Simulation summary

Calculations on a neutral F_i center in WMo3Se8 (No. 187) (supercell of 36 atoms) with DFT (LDA) yield a calculated widest DOS gap near the Fermi level E_F of 0.232 eV and a calculated HOMO-LUMO gap of 0.000 eV.